DFT results

a shorted capacitor of tetragonal (P4mm) PbZr0.5Ti0.5O3 (001) between V(001) electrodes, 16 cation planes thick, ending in (Zr,Ti)O2 below and PbO above, ordered alloy, bcc V strained to fit the film, single domain, polarized away from the top interface / RPBE on r2SCAN+rVV10 geometries (remark: not checked against measurements; the electrode is strained by up to 5.3%; an interface reacted; carriers spilled into the film in r2SCAN+rVV10, so barriers and fields reflect a pinned band edge, not the interface) / out-of-plane electric field in the film (negative when opposite to the polarization) -4.3 MV/cm